Q: What does r2SCAN ΔSCF on r2SCAN+rVV10 geometries give for an F atom (bonded to Hf of the surface) of reacted F2 (split into 2 × F (on Hf)) on hydroxylated (-111) surface of monoclinic HfO2 (2.3 terminal OH/nm², 2.3 bridging OH/nm², 2.3 H2O/nm²) (coverage 0.76 per nm²) (remark: not checked against measurements; other products may be lower)?
A: The F 1s core-electron binding energy shift (ΔCEBE) relative to F bound to F in an isolated F2 molecule is -8.34 eV, the initial-state (IS) contribution to the F 1s core-electron binding energy (CEBE) shift from F bound to another F atom in gaseous F2 is -5.48 eV and the final-state effect on the fluorine 1s core-level shift from fluorine bonded to another F atom in an isolated F2 molecule is -2.86 eV.

Q: What does HSE06 ΔSCF on r2SCAN+rVV10 geometries give for an F atom (in F6Mo; bonded to Mo, and to Si of the surface) of reacted MoF6 (split into F5Mo (on Ge) and F (on Si)) on Si0.5Ge0.5(100) with Si–OH and Ge–H on every dimer, alternating sides along the dimer row (coverage 0.82 per nm²) (remark: not checked against measurements; one random arrangement of the alloy; other products may be lower)?
A: The F 1s binding energy shift relative to F bonded to Mo in gas-phase MoF6 is -2.62 eV.

Q: What does r2SCAN ΔSCF give for Ga replacing Zr complexed with F in an interstitial position (Ga_Zr–F_i) in monoclinic zirconium(IV) oxide (#14) (charge -2, on the O site with 3 Zr at 2.05 to 2.16 Å, atom: F with 3 Zr at 2.17 to 2.46 Å, 7 O at 2.38 to 2.80 Å and 1 Ga at 2.69 Å, part of the defect) (remark: such values missed their lab check, which had only other elements)?
A: The ΔEB(F 1s) relative to F_O (q = +1) is -1.83 eV, the F 1s initial-state CLS vs. F_O (q = +1) is -1.68 eV and the final-state screening term in ΔEB(F 1s) relative to F_O(q = +1) is -0.15 eV.

Q: What does PBEsol ΔSCF on r2SCAN+rVV10 geometries give for an F atom (in F3S, which has no bond to the surface; bonded to S; F-S 1.58 Å; one of 2 alike) of reacted SF6 (split into F3S (with no bond to the surface) and 3 × F (on Al)) on clean Al(111) (coverage 0.91 per nm²) (remark: not checked against measurements; other products may be lower; a charge-transfer final state, so the main line may lie higher)?
A: The BE(F 1s) + Φ(adsorbate-free surface) − BE(F 1s, F bonded to S in SF6 gas) is -4.21 eV.

Q: What does PBEsol ΔSCF on r2SCAN geometries give for B replacing C complexed with F in an interstitial position (B_C–F_i) in 4H-carborundum (4H polytype, charge +2, on the C site with 4 Si at 1.89 Å, atom: F with 1 B at 1.41 Å and 1 Si at 1.85 Å, part of the defect) (remark: such values missed their lab check, which had only other elements)?
A: The ΔEB(F 1s) relative to F_C (q = +1) is 1.57 eV.

Task: estimate the PBEsol ΔSCF on r2SCAN+rVV10 geometries result for an F atom (bonded to C, and to Mo of the surface; one of 2 alike) of intact adsorbed CF3 on clean Mo(110) (coverage 0.89 per nm²) (remark: not checked against measurements).
Answer: BE(F 1s) + Φ(adsorbate-free surface) − BE(F 1s, F bonded to H in HF gas) -3.23 eV

Q: What does r2SCAN ΔSCF on r2SCAN+rVV10 geometries give for an F atom (bonded to Mo; F-Mo 1.82 Å; one of 2 alike) of intact adsorbed MoF6 on pristine GaN (10-10) facet (coverage 1.01 per nm²) (remark: not checked against measurements; less sure, as electrons probably drifted into a level that the hole pulls down)?
A: The F 1s binding energy shift relative to F bonded to Mo in gas-phase MoF6 is -3.19 eV and the final-state contribution to the F 1s core-level shift relative to F bonded to Mo in gas-phase MoF6 is -2.07 eV.

Q: What does PBEsol ΔSCF on r2SCAN+rVV10 geometries give for an F atom (bonded to Al of the surface) of reacted CF2 (split into CF (on Al and O) and F (on Al)) on amorphous Al2O3 with 7.2 F per nm² (coverage 0.90 per nm²) (remark: not checked against measurements; one small patch, and a learned potential made the glass; the surface is metastable, as it has a lower form; other products may be lower)?
A: The F 1s binding energy shift relative to F bonded to C in gas-phase CF2 is -4.04 eV.

Task: estimate the PBEsol ΔSCF on r2SCAN+rVV10 geometries result for an F atom (in FN; bonded to N) of reacted NF3 (split into FN (on O) and 2 × F (on Zn)) on adsorbate-free wurtzite-type ZnO(10-10) (coverage 0.75 per nm²) (remark: not checked against measurements; other products may be lower; less sure, as electrons probably drifted into a level that the hole pulls down).
Answer: F 1s binding energy shift relative to F bonded to N in gas-phase NF3 -4.15 eV

Task: estimate the r2SCAN ΔSCF on r2SCAN+rVV10 geometries result for an F atom (bonded to 3 In of the surface) of reacted F2 (split into 2 × F (on In)) on bare bixbyite In2O3(111) (coverage 0.56 per nm²) (remark: not checked against measurements; other products may be lower).
Answer: F 1s core-electron binding energy shift (ΔCEBE) relative to F bound to F in an isolated F2 molecule -6.21 eV, initial-state (IS) contribution to the F 1s core-electron binding energy (CEBE) shift from F bound to another F atom in gaseous F2 -2.83 eV and final-state effect on the fluorine 1s core-level shift from fluorine bonded to another F atom in an isolated F2 molecule -3.38 eV

Q: What does r2SCAN ΔSCF on r2SCAN+rVV10 geometries give for an F atom (bonded to Ti of the surface) of reacted CF (split into C (on N and Ti) and F (on Ti)) on pristine TiN (100) facet (coverage 0.86 per nm²) (remark: not checked against measurements; other products may be lower)?
A: The BE(F 1s) + Φ(adsorbate-free surface) − BE(F 1s, F bonded to H in HF gas) is -7.62 eV, the F 1s BE shift, initial-state part (adsorbate-free surface WF added, reference: F bonded to H in gas-phase HF) is -2.54 eV and the electronic relaxation part of the work-function-corrected fluorine 1s XPS shift vs. F attached to H in HF vapour (Φ of the adsorbate-free surface added) is -5.08 eV.

Task: estimate the r2SCAN ΔSCF on r2SCAN+rVV10 geometries result for an F atom (bonded to C; F-C 1.33 Å; one of 6 alike) of intact adsorbed octafluorocyclobutane on clean β-Si3N4(0001) slab (coverage 0.67 per nm²) (remark: not checked against measurements; the surface is metastable, as it has a lower form; at best metastable, as a reacted form is lower; less sure, as electrons probably drifted into a level that the hole pulls down).
Answer: F 1s binding energy shift relative to F bonded to C in gas-phase C4F8 -0.14 eV and final-state contribution to the F 1s core-level shift relative to F bonded to C in gas-phase C4F8 -0.82 eV